Simulation summary

| Crystal | Symmetry | Case | Functional | Remark | Result | observed |
|---|---|---|---|---|---|---|
| TaTi2S2Se4 | P3m1 | - | rev-vdW-DF2 | - | atomic volume 22 Å^3/atom | - |
| TaNbGe | I4/mmm, no. 139 | - | r2SCAN meta-GGA | - | heat of formation -0.4 eV per atom | - |
| Al₆Nb | C2/m, no. 12 | - | HSE06 hybrid DFT | - | atomic volume 17 Å^3/atom | - |
| MnSn2 | I4/mcm | - | SCAN | - | N(E) within ~0.2 eV of EF 0.437 states/eV per atom; spin polarization near EF -13.58 %; largest local spin magnetic moment μ_spin 2.658 μ_B | ordered moment 2.36 μB (CuAl2 (C16) type, for Mn, 77 K, neutron diffraction) |
| Ni₂UP₂ | I4/mmm, no. 139 | +0.75% uniaxial strain along [110] | DFT (PBEsol) | - | spin polarization near EF 40.50 %; largest local spin magnetic moment μ_spin 1.381 μ_B; strain energy 0.402 meV per atom; longitudinal stress in uniaxial tension (+) or compression (−) 1.469 GPa | - |
| BiInTe3 | R3m | - | LAK | - | N(E) within ~0.2 eV of EF 0.528 states/eV per atom | - |
| Cd₂GaFe₃ | P4/mmm, no. 123 | on the lattice of Fe3GaAl2 | r2SCAN meta-GGA | doubtful: it relaxed to a cell whose proportions differ from the given one's by over 8% | N(E) within ~0.2 eV of EF 0.652 states/eV per atom; spin polarization near EF -48.38 %; largest local spin magnetic moment μ_spin 2.689 μ_B; M_orb for the most magnetic atomic species 0.068 μ_B | - |
| Ni₃Ir | C2/m, no. 12 | - | DFT (PBEsol) | - | magnetization M 0.4 μ_B/atom | - |
| Zn3Hg5S8 | Pm | on the lattice of Zn3Cd5S8 | HSE06 hybrid DFT | - | calculated minimum direct band gap 1.245 eV | - |
| MoNbSeTe₃ | P-6m2, no. 187 | -2.25% uniaxial strain along [1-100] | HSEsol | - | N(E) within ~0.4 eV of EF 0.443 states/eV per atom | - |
| PtSn₃S₃Se₅ | P3m1, no. 156 | - | r²SCAN+rVV10 | - | calculated E_gap 0.5 eV | - |
| CoNi₃ | P6₃/mmc, no. 194 | +2.4% biaxial strain in the (0001) plane, other dimensions held | PET-OMat-S (machine-learned potential) | - | strain energy 17.09 meV per atom; mean in-plane stress σ∥ (positive = tensile) 9.907 GPa | - |